Simulation summary

PBEsol on rescaled r2SCAN geometries gives P at a vacancy trap on the Ta sublattice of TaN [P-62m] (energetically preferred inequivalent Ta site, P surrounded by 3 N, with vacancy formation, μ(P) set by PH3 giving off H2, removed Ta relative to the element) (remark: not checked against measurements) a solution energy without ZPE correction of 3.71 eV and a heat of solution with the ZPE correction calculated in r2SCAN of 3.54 eV.